First-principles data

Sn2InRh (space group Cmcm) by r2SCAN meta-GGA => main component Vzz of the EFG tensor at Rh 1.01 ×10²¹ V/m², EFG asymmetry parameter η at the Rh site 0.77, main component Vzz of the EFG tensor at In 17.8 ×10²¹ V/m², EFG asymmetry parameter η at the In site 0.78, In NQCC (absolute value) 332 MHz, position of the highest-frequency peak in the indium NQR spectrum 52.4 MHz
ordered Ba0.5Sr0.5InSn (space group P63/mmc) by r2SCAN meta-GGA => main component Vzz of the EFG tensor at Ba 2.48 ×10²¹ V/m², EFG asymmetry parameter η at the Ba site 0.00, Ba NQCC (absolute value) 14.2 MHz, position of the highest-frequency peak in the barium NQR spectrum 7.08 MHz, main component Vzz of the EFG tensor at Sr 1.72 ×10²¹ V/m², EFG asymmetry parameter η at the Sr site 0.00
InZnSc2 (space group P4/mmm) by r2SCAN meta-GGA => main component Vzz of the EFG tensor at Sc 0.43 ×10²¹ V/m², EFG asymmetry parameter η at the Sc site 0.00, Sc NQCC (absolute value) 2.28 MHz, position of the highest-frequency peak in the scandium NQR spectrum 0.489 MHz, main component Vzz of the EFG tensor at Zn 2.67 ×10²¹ V/m², EFG asymmetry parameter η at the Zn site 0.00
MoNi4Cu2 (space group Cmmm) by r2SCAN meta-GGA => main component Vzz of the EFG tensor at Mo -5.22 ×10²¹ V/m², EFG asymmetry parameter η at the Mo site 0.65, Mo NQCC (absolute value) 2.78 MHz, position of the highest-frequency peak in the molybdenum NQR spectrum 0.779 MHz, main component Vzz of the EFG tensor at Cu 1.43 ×10²¹ V/m², EFG asymmetry parameter η at the Cu site 0.15